Computed values

Co2Pt (P-3m1) was studied in DFT (LDA) (remark: doubtful: it includes the strain energy of another functional's geometry), where its formation energy equals 0.04 eV atom⁻¹. N3Sc2Ti (P-3m1) was studied in DFT-HSE06 (remark: doubtful: it includes the strain energy of another functional's geometry), where its formation energy equals -2.04 eV atom⁻¹. Within rMS-RPBEl, Mg4SnSiO8 (P3m1) is found to have a formation energy of -2.30 eV atom⁻¹. Within PET-OMat-S (machine-learned potential), Mg2PtPd3 (Cmmm) is found to have a formation energy of -0.59 eV atom⁻¹. MnRu3Ga4 (P4/mmm) was studied in DFT-r2SCAN (remark: doubtful: it includes the strain energy of another functional's geometry), where its formation energy equals -0.33 eV atom⁻¹. AlFe14Sn (Cmmm) was studied in DFT-PBEsol, where its formation energy equals 0.01 eV atom⁻¹. Within DFT-r2SCAN, Ca4MgTe5 (R-3m) is found to have a formation energy of -1.72 eV atom⁻¹. Within PET-OMat-S (machine-learned potential), RhPd3 (Cmmm) is found to have a formation energy of 0.05 eV atom⁻¹. Within r2SCAN+D4, Br2LiO4Sb3 (Amm2) is found to have a formation energy of -1.47 eV atom⁻¹. Within PET-MAD-S 1.6 (machine-learned potential), Ba3N6W2 (I4/mmm) is found to have a formation energy of -1.01 eV atom⁻¹. B2MoV (Amm2) was studied in DFT-PBEsol, where its formation energy equals -0.75 eV atom⁻¹. Ta3NbW2C3 (P3m1) (P3m1 order with 12% unlike pairs) was studied in r2SCAN+SOC, where its formation energy equals -0.49 eV atom⁻¹. Within SCAN+rVV10, Ag6Si2Sr (P4/mmm) is found to have a formation energy of -0.16 eV atom⁻¹. potassium dititanate (C2/m) was studied in MACE-MPA-0 (machine-learned potential), where its formation energy equals -2.83 eV atom⁻¹. Within rSCAN, CsMg2Pb2As3 (Pmmm) (remark: doubtful: it includes the strain energy of another functional's geometry) is found to have a formation energy of -0.36 eV atom⁻¹. ordered Sc4RuZn0.5Hg0.5 (I4/mmm) was studied in DFT-PBEsol, where its formation energy equals -0.33 eV atom⁻¹. Within DFT-PBEsol, AuBiNa2 (Cmcm) is found to have a formation energy of -0.34 eV atom⁻¹. Within SevenNet-0 (machine-learned potential), CrIr2 (Cmcm) is found to have a formation energy of -0.19 eV atom⁻¹. platinum monoboride (R-3m) was studied in r2SCAN-L (remark: doubtful: it includes the strain energy of another functional's geometry), where its formation energy equals -0.12 eV atom⁻¹. Within DFT-r2SCAN, Ag4Se2Te (P1) (remark: doubtful: it includes the strain energy of another functional's geometry) is found to have a formation energy of -0.05 eV atom⁻¹. IPdSr2 (P2_1/m) was studied in vdW-DF2 (remark: doubtful: it includes the strain energy of another functional's geometry), where its formation energy equals -1.34 eV atom⁻¹. Within DFT-r2SCAN, CdMnSi (P4/nmm) is found to have a formation energy of 0.01 eV atom⁻¹. KS2Zr (R-3m) was studied in PBEsol+SOC (remark: doubtful: it includes the strain energy of another functional's geometry), where its formation energy equals -1.60 eV atom⁻¹. Within DFT-PBEsol, Al4As4GaInP2 (Cm) is found to have a formation energy of -0.39 eV atom⁻¹.